{"formula": "Ni_W in free-standing monolayer 2H-WSe2", "xc": "DFT-HSE06", "remark": "such sites, shapes and spins missed their lab check", "Ni–Se bond length to the nearest neighbor (q = -1) [Å]": 2.52, "atomic charge of Ni by Bader partitioning, total charge -1 [e]": 0.63, "Ni–Se bond length to the nearest neighbor (q = -2) [Å]": 2.30, "atomic charge of Ni by Bader partitioning, total charge -2 [e]": 0.35}
{"formula": "HfO2(-111) (monoclinic, clean surface)", "case": "one impact of a neutral 50 eV Ar atom, incident along the normal, aimed at a point 0.1 Å from the highest atom, which is O, on a line that passes 0.10 Å from O at the top and 1.82 Å from Hf 0.9 Å below the top, slab at 0 K, at the moment of the greatest force on the projectile", "xc": "r2SCAN molecular dynamics", "remark": "one trajectory, not a mean", "force on the incident particle [eV/Å]": 34.6, "instantaneous distance of the projectile from the nearest oxygen atom [Å]": 1.35, "vertical distance of the projectile below the host's top atom (negative above it) [Å]": -0.65, "E_kin of the projectile [eV]": 14.00}
{"formula": "gaseous RuI(CO)2⁺", "case": "singlet, cation of: dicarbonyliodoruthenium", "xc": "r2SCAN-D4//ωB97X-D3(BJ)", "singlet-to-triplet electronic energy change [eV]": 0.41}
{"formula": "amorphous SiO2 with 4.1 OH per nm²", "case": "band of the antisymmetric C-H stretch of CH3 bonded to C (2 modes per cell) at the reacting site after the step O-H* + Si(nPr)(OMe)3 → O-Si(nPr)(OMe)2* + MeOH, 1.5 nm² cell", "xc": "r2SCAN+rVV10", "remark": "not checked against measurements; one small patch, and a learned potential made the glass; the product may have lower forms", "IR intensity per cell with the field normal to the surface [km/mol]": 16}